With DFT-r2SCAN, we obtain for the (30-32) surface plane of HfRuGa (P-62m, no. 189) a WF of 4.18 eV.
With DFT-r2SCAN, we obtain for Ti2In2N (R-3m, no. 166) a compression modulus of 113 GPa.
Calculations on the (10-14) surface plane of PuNi3-type YNi3 with DFT-r2SCAN yield an E_surf of 1.88 J/m².
Calculations on the (001) surface plane of La3BiO7 (Cmcm, no. 63) with DFT-r2SCAN yield an E_surf of 1.04 J/m².